Computed values

In the lab, Al2O3 (phase not stated) shows a band gap of 9.0 eV (bulk). With DFT-HSE06, we obtain for Al2O3 (alumina) (C2/c) a calculated band-gap energy of 6.30 eV.